DFT results

| Compound | System | Method | Result |
|---|---|---|---|
| gaseous WO(OH)Cl3 | - | ωB97X-D3(BJ) | permanent dipole moment 2.77 D |
| an isolated pair of neutral Na and La atoms | lowest electronic state found, positive if the La end is positive | scalar-relativistic r2SCAN | electric dipole moment μ(r = 0.2 Å) -1.09 D; electric dipole moment μ(r = 0.25 Å) -1.79 D; electric dipole moment μ(r = 0.3 Å) -3.75 D; electric dipole moment μ(r = 0.35 Å) -3.36 D; electric dipole moment μ(r = 0.4 Å) -2.78 D; electric dipole moment μ(r = 0.45 Å) -1.10 D |
| gaseous PtI4 | name: platinum tetraiodide | ωB97M-V without VV10//ωB97X-D3(BJ) | total dipole moment 0.01 D |
| pair of neutral Na and Tl atoms in vacuum | lowest-lying state found, taken as positive with the positive pole at Tl | scalar-relativistic r2SCAN | electric dipole moment μ(r = 0.6 Å) -0.89 D; electric dipole moment μ(r = 0.7 Å) 0.14 D; electric dipole moment μ(r = 0.8 Å) 0.35 D; electric dipole moment μ(r = 0.9 Å) -2.69 D; electric dipole moment μ(r = 1 Å) -1.59 D; electric dipole moment μ(r = 1.1 Å) -4.00 D |
| gaseous AlMe2(NHtBu) | name: (tert-butylamido)dimethylaluminium | ωB97M-V without VV10//ωB97X-D3(BJ) | total dipole moment 0.61 D |
| gaseous SiCl(CH3)3 | - | PBE0-D3(BJ) | permanent electric dipole moment 2.26 D; highest occupied molecular orbital energy -8.34 eV; calculated HOMO–LUMO energy gap 8.03 eV; zero-point vibrational energy (ZPVE) 295.1 kJ mol⁻¹; standard absolute entropy, 298 K 362 J/(mol K) |
| pair of neutral Cl and Cd atoms in vacuum | lowest-lying state found, taken as positive with the positive pole at Cd | scalar-relativistic r2SCAN | electric dipole moment μ(r = 0.7 Å) -0.39 D; electric dipole moment μ(r = 0.8 Å) 0.47 D; electric dipole moment μ(r = 0.9 Å) 0.31 D; electric dipole moment μ(r = 1 Å) 0.14 D; electric dipole moment μ(r = 1.1 Å) 0.03 D; electric dipole moment μ(r = 1.2 Å) -0.03 D |
| gaseous MoF5(NEtMe) | - | PBE0-D3(BJ) | total dipole moment 6.27 D; highest occupied molecular orbital (HOMO) energy -8.33 eV; calculated HOMO-LUMO energy gap 3.82 eV; zero-point vibrational energy (ZPVE) 321.5 kJ mol⁻¹; S⦵(298 K) 481 J/(mol K); harmonic ν̃ of the most intense IR band 700 cm⁻¹ |
| gaseous GeF2(NH2)2 | name: diaminodifluorogermane | ωB97M-V without VV10//ωB97X-D3(BJ) | total dipole moment 2.47 D |
| gaseous SnF4(OH2) | name: aquatetrafluorotin | ωB97M-V without VV10//ωB97X-D3(BJ) | total dipole moment 5.06 D |
| gaseous AlH(N(CH3)2)2 | - | PBE0-D3(BJ) | permanent electric dipole moment 0.84 D; highest occupied molecular orbital energy -5.96 eV; calculated HOMO–LUMO energy gap 5.72 eV; zero-point vibrational energy (ZPVE) 450.6 kJ mol⁻¹; standard absolute entropy, 298 K 410 J/(mol K) |
| gaseous CF3OCH3 | name: methyl trifluoromethyl ether | ωB97M-V without VV10//ωB97X-D3(BJ) | total dipole moment 2.48 D; mean electronic polarisability at zero frequency 5.13 Å³ |
| an isolated pair of neutral N and Cu atoms | lowest electronic state found, positive if the Cu end is positive | scalar-relativistic r2SCAN | electric dipole moment μ(r = 0.9 Å) 0.24 D; electric dipole moment μ(r = 1 Å) -0.43 D; electric dipole moment μ(r = 1.1 Å) 0.52 D; electric dipole moment μ(r = 1.2 Å) 1.35 D; electric dipole moment μ(r = 1.3 Å) 2.02 D; electric dipole moment μ(r = 1.4 Å) 2.52 D |
| gaseous ZrCl2(OiPr) | name: dichloro(isopropoxo)zirconium | ωB97M-V without VV10//ωB97X-D3(BJ) | total dipole moment 3.71 D |
| gaseous Si(OMe) | name: methoxosilicon | ωB97M-V without VV10//ωB97X-D3(BJ) | total dipole moment 1.53 D |
| gaseous Ti(CH3N(CH3)NH)F3 | - | ωB97X-D3(BJ) | permanent dipole moment 5.63 D |